Computed values

crystal, space group, case, experimental value, method, remark, magnetization M [μB per atom]
FeSi, Fm-3m, -, "FeSi (phase not stated): saturation moment per atom = 0.1 μB (5 K, disordered alloy, per Fe atom, magnetisation measurements)", r2SCAN, not the ground state, 1.2
Ni₃SO₆, R3, on the lattice of Ni3SeO6, -, HSEsol, -, 0.6